Within r2SCAN, a (001) slab of Sc<sub>8</sub>RhPd<sub>2</sub> [C2/m, No. 12] (terminated by Sc over ScPd) is found to have a surface energy of 1.50 J/m².
The (Li<sub>Ga</sub> + Li<sub>Ga</sub>) complex in GaN was studied in HSE06 (remark: the host may rearrange around Li_Ga–Li_Ga(0)), where its binding energy (positive if they attract) (Li_Ga(0) + Li_Ga(0) → Li_Ga–Li_Ga(0)) equals 1.80 eV.
Within r2SCAN, the (201) surface of Rb2PdH4 [P42/mnm] (ending in H over half a plane of Rb, H and Pd, from the bulk band edges) is found to have an electron affinity of 1.31 eV.
The (331) surface of Cs2CoF6 [Fm-3m] (ending in 2 F over Cs) was studied in r2SCAN+U, where its moment within spheres of topmost atoms (Co) equals 0.91 μB.
F<sub>S</sub> in MgCd<sub>4</sub>S<sub>5</sub> [I-4, No. 82] (site 8g at 0.1 0.81 0.76, in the growth that favours it most) was studied in r2SCAN+rVV10 with HSE06 band edges (remark: further charges may be stable), where its formation energy with Fermi level at valence band top (charge +1) equals 0.02 eV and its formation energy with Fermi level at valence band top (charge -1) equals 4.33 eV.
Within r2SCAN, the (F<sub>i</sub> + F<sub>i</sub>) complex in Ge is found to have a binding energy (positive if they attract) (F_i(-1) + F_i(+1) → F_i–F_i(0)) of 0.98 eV and a binding energy (positive if they attract) (F_i(-1) + F_i(-1) → F_i–F_i(-2)) of -0.15 eV.
Within r2SCAN, a (100) slab of Al<sub>2</sub>GeO<sub>5</sub> [Cmcm, No. 63] (terminated by Al<sub>2</sub>GeO<sub>5</sub> over Al<sub>2</sub>GeO<sub>5</sub>, from the bulk band edges) is found to have an electron affinity of 2.37 eV.
Within r2SCAN, a (10-11) slab of YIr<sub>3</sub>B<sub>2</sub> [P6/mmm, No. 191] (terminated by a half layer of Ir over B) is found to have a work function of 4.17 eV.
Within PBE0, the (V<sub>In</sub> + Si<sub>Ga</sub>) complex in InGaZnO<sub>4</sub> [P2/m, No. 10] (an ordered alloy) (remark: Si_Ga–v_In can rearrange into a lower defect) is found to have a transition level above valence band (-1/-2) of 1.61 eV.
Within HSE06, a (001) slab of γ-MnO<sub>2</sub> [C2/m, No. 12] (terminated by O over Mn, from the bulk band edges) is found to have an ionization energy of 8.76 eV.
Within PBE0, the (Ge<sub>Y</sub> + Ge<sub>Y</sub>) complex in cubic Y<sub>2</sub>O<sub>3</sub> [Ia-3, No. 206] is found to have a binding energy (positive if they attract) (Ge_Y(+1) + Ge_Y(+1) → Ge_Y–Ge_Y(+2)) of 0.42 eV, a binding energy (positive if they attract) (Ge_Y(-1) + Ge_Y(+1) → Ge_Y–Ge_Y(0)) of 1.07 eV and a binding energy (positive if they attract) (Ge_Y(-1) + Ge_Y(-1) → Ge_Y–Ge_Y(-2)) of 0.13 eV.
Within r2SCAN+rVV10, NiFeTe<sub>2</sub> [P-4m2, No. 115] is found to have a layer thickness between outermost nuclei of 3.45 Å, a layer strain when freed of -0.4 %, a layer spacing in the crystal of 6.24 Å and a shortest contact between layers of 3.90 Å.
A vacancy of O next to a vacancy of O in rutile GeO2 [P42/mnm] was studied in HSE06 (remark: shallow levels aren't counted), where its lowest stable charge equals 0 e.
P<sub>Se</sub> in CsAsSe<sub>2</sub> [Pbca, No. 61] (site 8c at 0.02 0.63 0.72) was studied in r2SCAN+rVV10 with HSE06 band edges (remark: further charges may be stable), where its unpaired electrons (charge 0) equals 1 and its unpaired electrons (charge -1) equals 0.00.
Within r2SCAN, a (110) slab of La<sub>5</sub>Ir<sub>4</sub>Sn<sub>10</sub> [P4/mbm, No. 127] (terminated by La over 4 Sn) is found to have a work function of 3.79 eV.
N<sub>O</sub> in langasite-type La<sub>3</sub>Ga<sub>5</sub>SnO<sub>14</sub> (site 6g at 0.08 0.23 0.76) was studied in r2SCAN with HSE06 band edges (remark: By its imaginary polar vibration the perfect crystal would distort at 0 K, and these numbers are for the undistorted form), where its transition level above valence band (+3/+2) equals 1.03 eV, its transition level below conduction band (+3/+2) equals 4.15 eV, its transition level above valence band (0/-1) equals 2.31 eV and its transition level below conduction band (0/-1) equals 2.86 eV.
Within r2SCAN with HSE06 band edges, Zn<sub>Li</sub> in Li<sub>4</sub>UO<sub>5</sub> [I4/m, No. 87] (remark: further charges may be stable) is found to have a unpaired electrons (charge +1) of 0.00 and a unpaired electrons (charge 0) of 1.
Within r2SCAN+rVV10, GeTe [R-3m] is found to have a layer thickness between outermost nuclei of 1.55 Å, a layer strain when freed of -2.8 %, a layer spacing in the crystal of 4.10 Å and a shortest contact between layers of 2.95 Å.
The (101) surface of LaCu2Ge2 [I4/mmm] (ending in Cu over Ge) was studied in r2SCAN, where its work function equals 4.79 eV.
a Fe₂NdSi₂(001) slab [I4/mmm, #139] (a half layer of Nd termination above Si) was studied in r2SCAN, where its work function equals 2.17 eV.
A single silver impurity atom in B27 TiSi was studied in r2SCAN (remark: it replaces Si; with a chemical potential of -0.59 eV for the replaced atom), where its heat of solution from its element equals 2.00 eV.
Within r2SCAN with HSE06 band edges, P<sub>S</sub> in Ag<sub>10</sub>Si<sub>3</sub>S<sub>11</sub> [P-1, No. 2] (site 2i at 0.28 0.16 0.61, in the growth that favours it most) (remark: further charges may be stable) is found to have a formation energy with Fermi level in mid gap of 0.84 eV.
Be<sub>i</sub> in BeO [P4<sub>2</sub>/mnm, No. 136] (in the growth that favours it most) was studied in r2SCAN with HSE06 band edges (remark: further charges may be stable), where its formation energy with Fermi level at valence band top (charge +2) equals -5.64 eV, its formation energy with Fermi level at valence band top (charge +1) equals 1.09 eV, its formation energy with Fermi level at valence band top (charge 0) equals 8.01 eV, its formation energy with Fermi level at valence band top (charge -1) equals 15.88 eV, its formation energy with Fermi level at valence band top (charge -2) equals 23.69 eV and its formation energy with Fermi level at valence band top (charge -3) equals 31.81 eV.
P<sub>Se</sub> in InSbSe [Pm, No. 6] (site 1a at 0.6 0 0.86, in the growth that favours it most) was studied in r2SCAN+rVV10 with HSE06 band edges, where its formation energy with Fermi level in mid gap equals 0.63 eV.
Within r2SCAN, a (11-1) slab of BiInO<sub>3</sub> [C2/c, No. 15] (terminated by O over BiO<sub>2</sub>, from the bulk band edges) is found to have an ionization energy of 7.00 eV.
Within r2SCAN, a randomly substituted solid solution of SrMo<sub>0.25</sub>Cr<sub>0.75</sub>O<sub>4</sub> [I4<sub>1</sub>/a, No. 88] is found to have a mixing energy of 3.4 meV/atom, an interaction parameter of 0.107 eV per shared site, a density of 4.22 g/cm³ and a volume above Vegard's law of 0.2 %.
P<sub>N</sub> in ZnCN<sub>2</sub> [I-42d, No. 122] (in equilibrium with the phases into which the crystal would decompose) was studied in r2SCAN with HSE06 band edges (remark: further charges may be stable), where its formation energy with Fermi level at valence band top (charge +1) equals 2.78 eV and its formation energy with Fermi level at valence band top (charge 0) equals 3.80 eV.
Within r2SCAN+U, a random alloy of La0.75Y0.25VO3 [P21/c] is found to have a formation energy of -3.26 eV per atom.
F<sub>S</sub> in Ag<sub>2</sub>GeS<sub>3</sub> [Cmc2<sub>1</sub>, No. 36] (site 8b at 0.16 0.2 0.39, in the growth that favours it most) was studied in r2SCAN with HSE06 band edges, where its formation energy with Fermi level at valence band top (charge +1) equals -0.12 eV and its formation energy with Fermi level at valence band top (charge -1) equals 2.39 eV.
Within HSE06, interstitial Y in YScO3 [P63cm] (remark: further charges may be stable) is found to have a transition level above valence band (+3/+2) of 3.66 eV, a transition level below conduction band (+3/+2) of 1.22 eV, a transition level above valence band (+2/+1) of 4.41 eV and a transition level below conduction band (+2/+1) of 0.47 eV.
The (112) surface of Zr3GeO8 [I-42m] (ending in 2 O over O, from the bulk band edges) was studied in HSE06, where its ionization energy equals 9.07 eV.
P<sub>O</sub> in corundum (Al<sub>2</sub>O<sub>3</sub>) was studied in r2SCAN with HSE06 band edges (remark: further charges may be stable), where its transition level above valence band (+1/0) equals 3.56 eV, its transition level below conduction band (+1/0) equals 4.53 eV, its transition level above valence band (0/-1) equals 4.61 eV and its transition level below conduction band (0/-1) equals 3.49 eV.